First-principles data

formula  system  functional  R(P-Ge) in the transition-state geometry, new bond [Å]  R(H-Ge) in the transition-state geometry, new bond [Å]  TS bond length of the P–H bond that is cleaved [Å]  minimum possible magnitude of the imaginary frequency at the saddle point [1/cm]
clean Si(001)-2×1  reaction PH3(g) → PH2* + H* (dissociative adsorption) at neighbouring atoms of two dimers in one row (bare Ge and bare Ge), 2.36 nm² cell  r²SCAN+rVV10  2.34  1.84  1.77  889